First-principles data

formula  space group  case  theory  remark  magnetic moment [μB per atom]  measured
VNbO4  Imm2  (100) surface plane, 3.9 Å thick film  HSE06+D3(BJ)  -  0.3  -
Heusler MnNi2Sb  Fm-3m  (110) surface, 4.2 Å film  r2SCAN  -  1.3  -
CoAg  R-3m  (11-20) surface plane, 8.1 Å thick film  PBE  -  0.9  -
α-TiCl3  R-3  sheet, 2 monolayers  HSE06  -  0.2  -
L10 NiPt  -  (110) surface plane, 9.6 Å thick film  PBE  -  0.6  -
L11 NiCu  -  (11-20) surface plane, 7.4 Å thick film  PBEsol  -  0.2  -
MnCo2Ge  Fm-3m  (110) surface plane, 6.0 Å thick film  PBE  -  1.1  -
Ni3Fe  I4/mmm  -  PBEsol  -  1.1  Ni3Fe (Cu3Au type, Pm-3m): saturation moment per atom = 1.2 μB (ordered, approximate)
Cr3Si  Fm-3m  (110) surface plane, 8.0 Å thick film  PBEsol  doubtful  0.4  -
H4FeMnO4  P2/m  -  PW91  not the ground state  0.9  -
VSnS3Se  P21/m  -  revPBE  -  0.1  -
CdMnCl4  P2/m  sheet, layer number N = 1  rev-vdW-DF2  -  0.8  -
TiN  -  (110) film, about 9 Å thick, with Cr for the outermost Ti  PBE  -  0.2  -
Fe3Ni2  -  (001) film, t_film ≈ 13 Å, surface ∥ parent {100}_tet, Pd replacing the outermost Ni  r2SCAN+rVV10  -  1.9  -
RuNbO4  F222  -  PBE  -  0.1  -
Fe2CoNi  Pmmm  (110) surface plane, 8.2 Å thick film  PBE  -  1.9  -
Ni2MnGa  I4/mmm  (100) surface plane, 5.7 Å thick film  PBE  -  1.1  -
Co2GaAs  -  (001) film, about 9 Å thick, orientation given in the ordered crystal's axes, with iron in place of the outermost cobalt  PBE  -  0.4  -
MnW  Pm-3m  -  SCAN  doubtful  0.6  -
Ta2NbCr3N6  P31m  -  r2SCAN  -  0.4  -
MnFe2Ni3  P2/m  (001) surface plane, 12.2 Å thick film  PBEsol  -  1.6  -
CeCu2SiGe  I4mm  (100) surface plane, 4.1 Å thick film  PBE+D3  -  0.2  -
FeCo2  P-3m1  (0001) surface plane, 12.3 Å thick film  optB88-vdW  -  1.9  -
Suzuki-type Li6VCl8  -  -  rSCAN  -  0.2  -
TiCrSe2  P-3m1  (11-20) surface plane, 5.4 Å thick film  PBE  -  1.1  -
hcp Ni  P63/mmc  (0001) surface, 10.2 Å film  PBE  doubtful  0.6  -
L21 Ni2MnIn  -  (110) surface plane, 8.4 Å thick film  PBE  -  1.1  -
SrCaVTaO6  Pmmm  -  r2SCAN  -  0.2  -
PdNi2  C2/c  (001) surface plane, 10.5 Å thick film  vdW-DF  -  0.6  -
Heusler FeCo2In  Fm-3m  (110) surface plane, 6.2 Å thick film  PBEsol  -  1.3  -
LiFe6Ge4  R-3m  -  PBEsol  doubtful  1.0  -
CoFe  P-6m2  (11-20) surface, 7.3 Å film  PBE  -  2.2  -